* Ca2InGa2GeSi2O12F (P21/m): DFT-HSE06 theoretical band gap 5.15 eV
* Ba2SiO3(CN2) (P-62m): PBE0 net magnetic moment 0.00 μB per atom